DFT results

formula	symmetry	system	method	result
(100) PtSnTe surface	Pca2₁, orthorhombic	t_film = 13.0 Å	BEEF-vdW	DOS within ~0.2 eV of EF 0.409 states/eV per atom
TiCuAl	P6̄m2, hexagonal	-	HSEsol	DOS within ~0.2 eV of EF 0.500 states/eV per atom; average vF 4.225 10⁵ m/s
(100) manganese monoboride surface	Cmcm, orthorhombic	t_film = 8.7 Å	PBEsol	DOS within ~0.2 eV of EF 0.710 states/eV per atom; spin polarization near the Fermi level 9.27 %; maximum local spin moment 2.468 Bohr magnetons
SrCoSi	P4/nmm, tetragonal	-	LDA	DOS within ~0.2 eV of EF 0.605 states/eV per atom
SrMnRhGe₂	I4̄m2, tetragonal	-	r²SCAN	DOS within ~0.2 eV of EF 0.436 states/eV per atom; spin polarization near the Fermi level 31.62 %; maximum local spin moment 3.342 Bohr magnetons
(001) NbRh surface	Pmma, orthorhombic	t_film = 14.4 Å	HISS	DOS within ~0.2 eV of EF 0.724 states/eV per atom
(010) AgCu₅ surface	Cmmm, orthorhombic	t_film = 5.5 Å	HISS	DOS within ~0.2 eV of EF 0.268 states/eV per atom
(110) Y₅CuIn₄ surface	P4/mmm, tetragonal	t_film = 4.9 Å	WC	DOS within ~0.2 eV of EF 1.016 states/eV per atom